{"formula": "Ta2O5 (tantalum pentoxide)", "sg": "Cmmm", "case": "(010) surface plane, 6.5 Å slab", "xc": "GGA-PBEsol", "surface energy [J/m2]": 0.78}
{"formula": "ZrTiSi2(100)", "sg": "Pmn2_1", "case": "5.6 Å slab", "xc": "PET-OMat-S (machine-learned potential)", "surface energy [J/m2]": 1.79}
{"formula": "zinc-blende GaAs", "sg": "F-43m", "case": "(110) surface, 8.0 Å film", "xc": "r2SCAN meta-GGA", "surface energy [J/m2]": 0.71, "measured": "surface energy = 0.87 J/m² ((110) face, fracture energy, fracture experiments)"}
{"formula": "Cd2ZnS2Se", "sg": "P3m1", "case": "(11-20) surface, 6.2 Å film", "xc": "AM05", "surface energy [J/m2]": 0.45}
{"formula": "Ti8CN3(100)", "sg": "Cmmm", "case": "7.0 Å slab", "xc": "GGA-PBEsol", "surface energy [J/m2]": 2.62}
{"formula": "GaAlO3", "sg": "R3c", "case": "(11-20) surface, 4.9 Å film", "xc": "GGA-PBE", "remark": "doubtful: it includes the strain energy of another functional's geometry", "surface energy [J/m2]": 1.50}
{"formula": "rutile hafnium oxide(001)", "case": "19.4 Å slab", "xc": "vdW-DF-cx", "remark": "doubtful: it includes the strain energy of another functional's geometry", "surface energy [J/m2]": 2.12}
{"formula": "Fe2P-type Pt2Ge(10-10)", "case": "5.9 Å slab", "xc": "GGA-PBE", "surface energy [J/m2]": 1.31}
{"formula": "θ-alumina(001)", "sg": "C2/m", "case": "16.5 Å slab", "xc": "GGA-PBE", "surface energy [J/m2]": 1.45, "measured": "Al2O3 (phase not stated): mean surface energy = 0.905 J/m² (face)"}
{"formula": "In3NPAs", "sg": "P3m1", "case": "(11-20) surface, 4.0 Å film", "xc": "GGA-PBEsol", "surface energy [J/m2]": 0.40}
{"formula": "IrCoNiSi6", "sg": "Imm2", "case": "(100) surface, 3.8 Å film", "xc": "CHGNet 0.3.0 (machine-learned potential)", "surface energy [J/m2]": 0.92}
{"formula": "CoCuGaAs(010)", "sg": "Pmn2_1", "case": "17.3 Å slab", "xc": "PET-OMat-S (machine-learned potential)", "surface energy [J/m2]": 1.38}
{"formula": "chalcopyrite AgGaS2", "sg": "I-42d", "case": "(110) surface, 6.1 Å film", "xc": "PW91", "remark": "doubtful: it includes the strain energy of another functional's geometry", "surface energy [J/m2]": 0.37}
{"formula": "bcc niobium(111)", "case": "13.2 Å slab", "xc": "r2SCAN meta-GGA", "remark": "doubtful: it includes the strain energy of another functional's geometry", "surface energy [J/m2]": 2.53, "measured": "Nb (Im-3m): mean surface energy = 2.1 J/m² (high temperature, printed temperature unit doubtful)"}
{"formula": "V4GaS8(001)", "sg": "F-43m", "case": "9.6 Å slab", "xc": "r2SCAN meta-GGA", "remark": "doubtful: it includes the strain energy of another functional's geometry", "surface energy [J/m2]": 0.37}
{"formula": "Ti2GeSi3(100)", "sg": "C2", "case": "8.4 Å slab", "xc": "GGA-PBEsol", "surface energy [J/m2]": 1.93}